| Formula | Symmetry | System | Method | Ionization potential (IP) [eV] |
|---|---|---|---|---|
| potassium trifluorostannate(II) | R-3 | (10-11)-oriented surface, 16.0 Å thick layer | LDA | 5.18 |